Simulation summary

HSE06 on r²SCAN geometries run on amorphous multicomponent oxide with In, Ga and Zn cations in a mole ratio of 1:3:2, Ga atom (bonded to 4 O; to 5 O without the defect; 3.59 Å from the defect) at an O vacancy (charge 0; the missing O was bonded to 3 Ga; nearest metals Ga at 1.4 Å, Ga at 1.7 Å, Ga at 1.9 Å, Zn at 3.5 Å and Zn at 3.5 Å) (remark: such values missed their lab check; a learned potential made the glass) finished: ⁷¹Ga NMR quadrupolar coupling parameter C_Q = 24.8 MHz
r2SCAN run on InGaZnO₄ in the amorphous state, Ga atom (bonded to 4 O; 2.98 Å from the defect) at an O vacancy (charge +2; the missing O was bonded to 3 In and 1 Zn; nearest metals In at 2.1 Å, Zn at 2.2 Å, In at 2.4 Å, In at 2.9 Å and Ga at 3.0 Å) (remark: such values missed their lab check; a learned potential made the glass) finished: ⁷¹Ga NMR quadrupolar coupling parameter C_Q = -14.4 MHz, EFG tensor asymmetry = 0.50
LAK on r²SCAN geometries run on amorphous In-Ga-Zn oxide (In:Ga:Zn = 2:2:1), Ga atom (bonded to 4 O at 1.80 to 1.84 Å), defect-free, quenched sample 4 (remark: such values missed their lab check; a learned potential made the glass) finished: ⁷¹Ga NMR quadrupolar coupling parameter C_Q = 13.3 MHz
HSE06 on r²SCAN geometries run on amorphous In-Ga-Zn oxide (In:Ga:Zn = 1:2:1), Ga atom (bonded to 5 O; 2.72 Å from the defect) at an O vacancy (charge 0; the missing O was bonded to 1 Ga and 3 Zn; nearest metals Zn at 1.5 Å, Zn at 1.6 Å, Zn at 1.6 Å, Ga at 2.7 Å and In at 3.5 Å) (remark: such values missed their lab check; a learned potential made the glass) finished: ⁷¹Ga NMR quadrupolar coupling parameter C_Q = 26.0 MHz